## monoclinic IrSbAs in P2_1/c, #14
r²SCAN results
volume: 19.9 Å³/atom

## BAl2N3 in Cc, -1% biaxial strain in the (100) plane
PET-MAD-S 1.6 (machine-learned potential) results
volume: 8.6 Å³/atom

## cubic ZrTe2 in Fd-3m, #227
BLYP results
lowest optical phonon at the zone centre (negative if imaginary): 14.76 cm⁻¹

## trigonal Sn2TeMoS8 in P3m1, #156
WC results
calculated band gap: 0.00 eV

## stannite Ag2CdGeSe4
GGA-PBEsol results
shear modulus (Hill average): 14.87 GPa
Young's modulus (Hill average): 41.01 GPa
elastic constant C11: 67.76 GPa
elastic constant C12: 50.51 GPa
elastic constant C13: 50.48 GPa
elastic constant C33: 69.35 GPa

## cubic NiAlGe in F-43m, #216
HSE06 results
volume: 14.5 Å³/atom

## rhombohedral YTeF in R-3m, #166
DSH results
calculated smallest direct gap: 1.974 eV

## cubic CdHe2TiF6 in Fm-3m, #225
LDA results
calculated band gap: 4.84 eV

## Sr2CuO3 in Immm, +1% uniaxial strain along [001]
r²SCAN results
longest distance from Cu to its first shell of neighbours: 1.958 Å
mean transverse strain: -0.283 %

## orthorhombic ordered Mo0.5W1.5N in Pmm2, #25
SevenNet-0 (machine-learned potential) results
formation energy: -0.21 eV/atom

## hexagonal NbRu3 in P6_3/mmc, #194
MACE-MPA-0 (machine-learned potential) results
remark: without LO-TO splitting
highest zone-center phonon frequency: 187 cm-1

## rhombohedral ordered Ba0.8Ca0.2Se in R-3m, #166, shear strain of +1.12% between the [0001] and [1-100] directions
GGA-PBEsol results
energy relative to the unstrained cell: 0.430 meV/atom
shear stress: 0.374 GPa